Simulation summary

Q: What does vdW-DF3-opt2 give for a neutral Sn vacancy (next to 2 Ge and 2 Sn) in Sn3Ge7Si2 (space group C2) (36-atom cell, from the pure elements) (remark: doubtful: it includes the strain energy of another functional's geometry)?
A: The ΔE_f is 0.97 eV.

Task: estimate the r2SCAN-L result for a neutral O vacancy (next to 1 Hf and 2 Sn) in HfSn2GeO8 (space group P-4m2) (24-atom cell, from the pure elements).
Answer: ΔE_f 4.19 eV

Q: What does AM05 give for a neutral interstitial Cu atom in BaNb₂O₆ (space group C2/m, monoclinic) (27-atom host supercell, chemical potentials taken from the elemental phases) (remark: doubtful: it includes the strain energy of another functional's geometry)?
A: The ΔE_f is 2.66 eV.

Task: estimate the HSE result for neutral antisite Ga on the Sb sublattice in RbGaSbH (space group P3m1, trigonal) (36-atom host supercell, chemical potentials taken from the elemental phases) (remark: doubtful: it includes the strain energy of another functional's geometry).
Answer: ΔE_f 1.60 eV

Q: What does GGA-PBEsol give for a neutral vacant Bi site (site 2 of 2) in Sc₄AsSbBi₂ (space group P2/m, monoclinic) (32-atom host supercell, chemical potentials taken from the elemental phases)?
A: The ΔE_f is 2.43 eV.

Q: What does HSE give for neutral antisite Al on the Sc sublattice in Sc₂Cu₃Al (space group P6₃/mmc, hexagonal) (36-atom host supercell, chemical potentials taken from the elemental phases) (remark: doubtful: it includes the strain energy of another functional's geometry)?
A: The ΔE_f is 0.04 eV.

Task: estimate the GGA-PBEsol result for a neutral vacant Co site in Mn₃Co₈Si₅ (space group Pm3̄m, cubic) (32-atom host supercell, chemical potentials taken from the elemental phases).
Answer: ΔE_f 0.92 eV

Task: estimate the GGA-PBEsol result for a neutral interstitial H atom in W₂MnB₂ (space group P4/mbm, tetragonal) (30-atom host supercell, chemical potentials taken from the elemental phases) (remark: not the ground state).
Answer: ΔE_f 0.34 eV

Task: estimate the r²SCAN result for a neutral vacant Pt site in VRuCoPt (space group Pmmm, orthorhombic) (32-atom host supercell, chemical potentials taken from the elemental phases).
Answer: ΔE_f 3.53 eV

Q: What does r²SCAN give for a neutral Cu vacancy in Pd2CuSn (space group P4/mmm) (32-atom cell, from the pure elements)?
A: The ΔE_f is 0.42 eV.

Q: What does optPBE-vdW give for a neutral vacant W site (site 3 of 3) in W₃VS₅Se₃ (space group Pm, monoclinic) (24-atom host supercell, chemical potentials taken from the elemental phases) (remark: doubtful: it includes the strain energy of another functional's geometry)?
A: The ΔE_f is 4.89 eV.

Q: What does GGA-PBEsol give for a neutral N vacancy (5-fold site) in Ca2VN3 (space group Cmc21) (36-atom cell, from the pure elements)?
A: The ΔE_f is 3.35 eV.

Q: What does PET-MAD-S 1.6 (machine-learned potential) give for a neutral interstitial Li atom in ScWF₆ (space group Fm3̄m, cubic) (32-atom host supercell, chemical potentials taken from the elemental phases)?
A: The ΔE_f is 0.44 eV.

Task: estimate the r²SCAN result for neutral antisite S on the Pb sublattice (site 3 of 3) in Pb₃Zn₂S₅ (space group Cm, monoclinic) (30-atom host supercell, chemical potentials taken from the elemental phases).
Answer: ΔE_f 2.37 eV

Q: What does r²SCAN give for a neutral Sn-on-La antisite (next to 2 La, 2 Pd and 5 Sn) in La4PdSn3 (space group Pmm2) (32-atom cell, from the pure elements)?
A: The ΔE_f is 2.14 eV.

Task: estimate the DFT-LDA result for a neutral vacant Se site (site 3 of 8) in ordered Sn₀.₅Ge₀.₅Se (space group Cm, monoclinic) (48-atom host supercell, chemical potentials taken from the elemental phases) (remark: doubtful: it includes the strain energy of another functional's geometry).
Answer: ΔE_f 2.38 eV